Computed values

| Formula | System | Theory | Remark | QCC C_Q for Zn-67 [MHz] |
|---|---|---|---|---|
| amorphous InGaZnO4 | Zn atom (bonded to 5 O; to 4 O without the defect; 3.09 Å from the defect) at interstitial H (charge -1; as a hydroxyl; nearest metals Ga at 2.5 Å, Ga at 2.5 Å, Ga at 2.8 Å, Ga at 2.9 Å and In at 3.0 Å) | HSE06 on r²SCAN geometries | such values missed their lab check; a learned potential made the glass; metals trap two of the electrons, and in HSE06 such forms are almost never as stable as charge +1; includes a lasting rearrangement of the glass | 16.9 |